Computed values

At the r²SCAN level, Ge2SeTe(010) surface in Cm (8.1 Å thick film) shows a surface energy per unit area of 0.28 J/m².
At the r²SCAN level, RuRh2Co(110) surface in P4/mmm (3.7 Å thick film) (remark: doubtful) shows a surface energy per unit area of 2.48 J/m².
At the r²SCAN level, Mg5MnPt6(001) surface in Immm (6.2 Å thick film) shows a surface energy per unit area of 1.57 J/m².
According to r²SCAN, the (100) surface of AgCd2AlSe4 in I-42m (15.0 Å film) has a surface energy per unit area of 0.58 J/m².
At the SCAN level, GaAl2N3(10-10) surface in P31m (14.1 Å thick film) (remark: doubtful: it includes the strain energy of another functional's geometry) shows a surface energy per unit area of 2.27 J/m².
At the HSE06 level, WNi3(0001) surface in P63/mmc (8.4 Å thick film) (remark: doubtful: it includes the strain energy of another functional's geometry) shows a surface energy per unit area of 2.37 J/m².
According to HSE03, the (0001) surface of Mg3Pd4Al2 in P-3m1 (8.4 Å film) (remark: doubtful: it includes the strain energy of another functional's geometry) has a surface energy per unit area of 0.87 J/m².
According to vdW-DF2, RhAg8(100) surface in I4/mmm (8.5 Å thick film) (remark: doubtful: it includes the strain energy of another functional's geometry) has a surface energy per unit area of 0.63 J/m².
At the SevenNet-0 (machine-learned potential) level, MgZnSSe(10-10) surface in P63mc (6.9 Å thick film) shows a surface energy per unit area of 0.43 J/m².
According to r²SCAN, the (010) surface of TaIr2 in Cmmm (18.0 Å film) has a surface energy per unit area of 3.25 J/m².
According to r²SCAN, Nb8Au(100) surface in I4/mmm (9.7 Å thick film) has a surface energy per unit area of 2.92 J/m².
At the HSE06 level, the (100) surface of LaPdGa2Si in Imm2 (6.3 Å film) (remark: doubtful: it includes the strain energy of another functional's geometry) shows a surface energy per unit area of 1.27 J/m².